DFT results

| Crystal | Symmetry | System | Method | Result |
|---|---|---|---|---|
| tetragonal Zr4NiCu | I422 | - | MACE-MPA-0 (machine-learned potential) | lowest optical phonon at the zone centre (negative if imaginary) 73.79 cm⁻¹ |
| hexagonal Sc3PtGa2Al3 | P-62m | - | PET-OMat-S (machine-learned potential) | lowest optical phonon at the zone centre (negative if imaginary) 110.8 cm⁻¹ |
| monoclinic HfZrGe2O8 | Cm | external pressure of 5 GPa | DFT (PBEsol) | lowest optical phonon at the zone centre (negative if imaginary) 86.49 cm⁻¹; mean electronic relative permittivity 4.219; long-wavelength refractive index (mean over directions) 2.054 |
| orthorhombic Sr2CdSb2 | Cmc2_1 | under uniaxial strain of -0.5% in the [001] direction | hybrid DFT (HSE06) | lowest optical phonon at the zone centre (negative if imaginary) 52.28 cm⁻¹ |
| Ba2PdCu | Amm2 | - | MACE-MPA-0 (machine-learned potential) | lowest optical phonon at the zone centre (negative if imaginary) 61.31 cm⁻¹ |
| tetragonal TaNi6In | P4/mmm | - | DFT (PBEsol) | lowest optical phonon at the zone centre (negative if imaginary) 115.5 cm⁻¹; resistivity from phonons at 300 K (in the basal plane) 12.24 μΩ cm; resistivity from phonons at 300 K (along c) 14.41 μΩ cm; electron-phonon coupling constant λ 0.051; electrons' mean free path at 300 K 37.16 nm |
| tetragonal Ga4NAs2P | I-42m | - | DFT (r2SCAN) | lowest optical phonon at the zone centre (negative if imaginary) 102.5 cm⁻¹; mean lattice thermal conductivity at 300 K 31.50 W/(m K); lattice thermal conductivity across the c axis at 300 K 32.45 W/(m K); lattice thermal conductivity along the c axis at 300 K 29.60 W/(m K); mean lattice thermal conductivity at 300 K with a single isotope of each element 32.22 W/(m K) |
| tetragonal PtZnC4N4 | P4_2/mcm | - | hybrid DFT (HSE06) | lowest optical phonon at the zone centre (negative if imaginary) 40.99 cm⁻¹ |
| stannite Cu2CdSiTe4 | I-42m | -2% uniaxial strain along [100] | DFT (PBEsol) | lowest optical phonon at the zone centre (negative if imaginary) 40.73 cm⁻¹ |
| rhombohedral SnGe4S2Se3 | R3m | - | DFT (PBEsol) | lowest optical phonon at the zone centre (negative if imaginary) 45.54 cm⁻¹ |
| monoclinic SrCu2In5 | C2/m | - | MACE-MPA-0 (machine-learned potential) | lowest optical phonon at the zone centre (negative if imaginary) 46.80 cm⁻¹ |
| SrSiF | R-3m | - | DFT (PBEsol) | lowest optical phonon at the zone centre (negative if imaginary) 91.57 cm⁻¹ |
| NaAgO2 | C2/c | - | SevenNet-l3i5 (machine-learned potential) | lowest optical phonon at the zone centre (negative if imaginary) 104.1 cm⁻¹ |
| monoclinic NbTi3C2 | Pm | - | DFT (PBEsol) | lowest optical phonon at the zone centre (negative if imaginary) 182.2 cm⁻¹; electron-phonon coupling constant λ 0.428; electrons' mean free path at 300 K 4.308 nm |
| Pd3Au | I4/mmm | - | DFT (PBEsol) | lowest optical phonon at the zone centre (negative if imaginary) 128.4 cm⁻¹ |
| PtCu3 | Pm-3m | +3% uniaxial strain along [110], other dimensions held | PET-OMAD-S (machine-learned potential) | lowest optical phonon at the zone centre (negative if imaginary) 120.7 cm⁻¹ |
| orthorhombic Cd3ZnS2Te2 | Pmm2 | - | Stillinger-Weber (force field) | lowest optical phonon at the zone centre (negative if imaginary) 58.22 cm⁻¹ |
| tetragonal BaCaF4 | I4_1/amd | - | DFT (LDA) | lowest optical phonon at the zone centre (negative if imaginary) 118.8 cm⁻¹ |
| InAl5As3Sb3 | P3m1 | -0.5% biaxial strain in the (11-20) plane | hybrid DFT (HSE06) | lowest optical phonon at the zone centre (negative if imaginary) 34.88 cm⁻¹ |
| orthorhombic ZnV2O6 | Amm2 | - | DFT (r2SCAN) | lowest optical phonon at the zone centre (negative if imaginary) 47.07 cm⁻¹; mean electronic relative permittivity 3.796; long-wavelength refractive index (mean over directions) 1.948 |
| monoclinic Cu2CdSiSeTe3 | Cm | under uniaxial strain of -3% in the [100] direction | hybrid DFT (HSE06) | lowest optical phonon at the zone centre (negative if imaginary) 45.16 cm⁻¹ |
| orthorhombic RbAgGaF5 | Pmmm | cell parameters taken from RbKGaF5 | r²SCAN+D4 | lowest optical phonon at the zone centre (negative if imaginary) -48.26 cm⁻¹; mean electronic relative permittivity 2.131; long-wavelength refractive index (mean over directions) 1.460 |
| cubic MgHf3N4 | Pm-3m | - | vdW-DF3-opt1 | lowest optical phonon at the zone centre (negative if imaginary) 141.9 cm⁻¹ |
| tetragonal SrMnIrP2 | I-4m2 | - | PET-OMat-S (machine-learned potential) | lowest optical phonon at the zone centre (negative if imaginary) 91.65 cm⁻¹ |
| alpha-Zn2V2O7 | C2/c | +2% biaxial strain in the (001) plane | DFT (PBEsol) | lowest optical phonon at the zone centre (negative if imaginary) 75.75 cm⁻¹; mean electronic relative permittivity 4.391; long-wavelength refractive index (mean over directions) 2.095 |
| rhombohedral Y4Te3 | R-3m | - | DFT (PBEsol) | lowest optical phonon at the zone centre (negative if imaginary) 56.98 cm⁻¹ |
| HfSnS4 | P3m1 | +4.5% uniaxial strain along [1-100], other dimensions held | r²SCAN+D3(BJ) | lowest optical phonon at the zone centre (negative if imaginary) 19.36 cm⁻¹ |
| tetragonal CdIn2Se4 | P-42m | - | DFT (r2SCAN) | lowest optical phonon at the zone centre (negative if imaginary) 50.97 cm⁻¹; mean electronic relative permittivity 6.577; long-wavelength refractive index (mean over directions) 2.564 |
| tetragonal AgIn3Sb2Te2 | P-4m2 | - | optB88-vdW | lowest optical phonon at the zone centre (negative if imaginary) 17.54 cm⁻¹ |
| tetragonal Cs4TlBr5 | I4 | -0.5% isotropic strain within the (001) plane | DFT (r2SCAN) | lowest optical phonon at the zone centre (negative if imaginary) 26.43 cm⁻¹; mean electronic relative permittivity 2.729; long-wavelength refractive index (mean over directions) 1.652; birefringence (extraordinary less ordinary index) -0.008 |
| tetragonal Zr5Co | P4/mmm | - | DFT (PBEsol) | lowest optical phonon at the zone centre (negative if imaginary) 59.49 cm⁻¹ |
| YScInN3 | P3m1 | -2.25% biaxial strain in the (10-10) plane | DFT (PBEsol) | lowest optical phonon at the zone centre (negative if imaginary) 108.1 cm⁻¹; mean lattice thermal conductivity at 300 K 11.20 W/(m K); lattice thermal conductivity across the c axis at 300 K 12.58 W/(m K); lattice thermal conductivity along the c axis at 300 K 8.421 W/(m K); mean lattice thermal conductivity at 300 K with a single isotope of each element 11.20 W/(m K) |